Computed values

1. orthorhombic InBiS₃ (Cmc2₁): rVV10 electron effective mass m* 0.32 m₀
2. hexagonal La₂CuAgGe₂ (P6̄m2): PBEsol ρ_0λ within the basal plane 41.69 10⁻¹⁶ Ω m², bulk resistivity × MFP, c direction 108.6 10⁻¹⁶ Ω m², Poisson's ratio (Hill) 0.259, polycrystalline P-wave velocity 4.441 km s⁻¹, S-wave velocity of the polycrystalline material 2.534 km s⁻¹, Debye temperature from elastic wave velocities 297.9 K
3. SiTiN2O (I4mm): r²SCAN+rVV10 hole effective mass (harmonic mean over directions) 0.717 m₀
4. trigonal Ba₂Zn₂O₂SeTe (P3m1): r2SCAN electron effective mass m* 0.24 m₀
5. Y2ScInN4 (Pmmm): HSE06 mean atomic volume 13.3 Å3/atom
6. tetragonal Zr₄C₅ (I4/m): HSE06 formation energy from the elements -0.01 eV atom⁻¹
7. K3RbPd2O4 (Cm): HSE06 theoretical E_g 3.24 eV
8. tetragonal CuO (P4₂/mmc), -2.4% uniaxial strain parallel to [100]: PBEsol theoretical E_g 0.00 eV
9. NbPd2 (Immm), at 6 GPa: HSE06 average DOS within approximately ±0.2 eV of the Fermi level 0.472 states/eV per atom, average Fermi velocity 6.976 10⁵ m/s
10. monoclinic Sn₂SiN₄ (P2₁/m): r2SCAN volumetric mass density 5.296 g/cm^3, average distance from each atom to its closest neighbor 1.858 angstrom, lattice constant a 8.416 angstrom, b 3.233 angstrom, unit-cell edge length c 8.446 angstrom, conventional unit-cell parameter β 118.7 °
11. MgPdCuSi (F-43m): PBEsol (remark: without LO-TO splitting) ω_max(Γ) 306 1/cm
12. trigonal ordered In₀.₂₅Al₀.₇₅N (P3m1), P = 8 GPa: r2SCAN lowest zone-centre optic mode frequency (negative when imaginary) 95.03 1/cm, directionally averaged lattice thermal conductivity κ_L at room temperature 110.3 W m⁻¹ K⁻¹, κ_lat ⊥ c at room temperature 145.8 W m⁻¹ K⁻¹, lattice thermal conductivity κ_L along c at room temperature 39.32 W m⁻¹ K⁻¹, directionally averaged lattice thermal conductivity at room temperature without isotope scattering 111.0 W m⁻¹ K⁻¹
13. Ba4Sc4As3P (I4mm): HISS average DOS within approximately ±0.4 eV of the Fermi level 0.470 states/eV per atom, E_mix (ref. BaScAs and BaScP, both P4/nmm) 1.506 meV atom⁻¹
14. kesterite Cu₂ZnSnSe₄, P = 6 GPa: r2SCAN theoretical minimum direct band gap 0.278 eV; vs expt.: Cu2ZnSnSe4 (tetragonal, I-4) at ambient pressure: band gap 1.0 eV
15. rhombohedral In₃GaAsP₃ (R3m): HSE06 theoretical E_g 0.88 eV
16. CsRbCa2Sb2 (P4mm): PBEsol (remark: doubtful) hole effective mass (harmonic mean over directions) 0.941 m₀
17. Nb2Ag (C2/m): HSE06 average DOS within approximately ±0.4 eV of the Fermi level 0.508 states/eV per atom, Γ-point frequency of the computational cell's topmost phonon branch 253.5 1/cm
18. orthorhombic Ag₁₀PtAu (Fmmm): MACE-MPA-0 (machine-learned potential) mean atomic volume 17.7 Å3/atom
19. Li2SnO3 (Cmmm), -1.2% uniaxial strain along [100]: rigid-ion Morse (force field) lowest zone-centre optic mode frequency (negative when imaginary) 164.8 1/cm
20. monoclinic Ca₂SiSe₅ (Cm): PBEsol (remark: without LO-TO splitting) ω_max(Γ) 468 1/cm
21. Zn4AsPN6 (Cm): LDA theoretical minimum direct band gap 2.554 eV
22. tetragonal Rh₂ZnIn (P4/mmm): PBEsol+DMFT largest persistent d-electron local moment in the paramagnet 0.045 μ_B, highest instantaneous on-site magnetic moment of the d electrons 1.111 μ_B, mass enhancement m*/m 1.146
23. orthorhombic Ag₂SbS₃ (Imm2): PBEsol volumetric mass density 5.245 g/cm^3, average distance from each atom to its closest neighbor 2.469 angstrom, lattice constant a 4.666 angstrom, b 11.90 angstrom, unit-cell edge length c 4.946 angstrom, average distance from the Sb site to its 4 nearest neighbors 2.468 angstrom
24. monoclinic TlLiZn₃O₄ (Cm): r²SCAN+D4 hole effective mass (harmonic mean over directions) 0.875 m₀
25. Sr2CuO3 (Immm), +2% biaxial strain in the (010) plane, other dimensions held: r²SCAN+D4 average DOS within approximately ±0.2 eV of the Fermi level 0.120 states/eV per atom
26. trigonal GaAl₃As₂Sb₂ (P3m1): HSE06 formation energy from the elements -0.37 eV atom⁻¹
27. Na2CaSnCl6 (R3): r2SCAN theoretical minimum direct band gap 4.105 eV
28. InGa3P2As2 (P-4m2): PET-OMAD-S (machine-learned potential) bulk elastic modulus 67 GPa
29. tetragonal Cu₄SnTe₄ (I4̄2m): r2SCAN (remark: without LO-TO splitting) ω_max(Γ) 186 1/cm
30. D022-type Ni₃Al: r²SCAN+rVV10 average DOS within approximately ±0.2 eV of the Fermi level 1.275 states/eV per atom, average Fermi velocity 1.843 10⁵ m/s
31. Rb2LiOCl (P4/mmm): PET-MAD-S 1.6 (machine-learned potential) bulk elastic modulus 29 GPa
32. In5GaP4As2 (P1): HSE06 theoretical E_g 1.12 eV